With DFT-r2SCAN, we obtain for a neutral Au-on-Ge antisite in SrAuAl4Ge2 [R-3m] (32-atom cell) an avg. 1NN radial relaxation around the defect (+ outward, − inward) of 0.031 Å and a largest displacement of a host atom of 0.082 Å.
Calculations on TiNiCu₂ [P4/nmm, no. 129] with EAM (force field) (remark: doubtful: it relaxed to a cell whose proportions differ from the given one's by over 8%) yield a lowest Γ-point phonon frequency excluding acoustic modes (imaginary reported as negative) of 91.86 cm-1.
With WC, we obtain for Mg₂Ge [P31m, no. 157] a mean density of states in a window of roughly ±0.4 eV centred on EF of 0.226 states/eV per atom.
With r2SCAN+D3(BJ)-ATM, we obtain for S substituting for Se in a sheet of Ta2BSe2 (1 in 14) a mean density of states in a window of roughly ±0.4 eV centred on EF of 0.304 states/eV per atom.